{"formula": "cubic Ir-Cu-Sn compound Ir2CuSn", "sg": "Fm-3m, no. 225", "xc": "HSE06", "density of states within about 0.2 eV of the Fermi level [states/eV per atom]": 0.230, "mean Fermi velocity [10⁵ m/s]": 10.05, "shear modulus (Hill average) [GPa]": 87.72, "Young's modulus (Hill average) [GPa]": 234.1, "elastic constant C11 [GPa]": 306.4, "elastic constant C12 [GPa]": 200.1}
{"formula": "Zr4C2SbP", "sg": "P-6m2", "xc": "HISS", "density of states within about 0.2 eV of the Fermi level [states/eV per atom]": 0.400}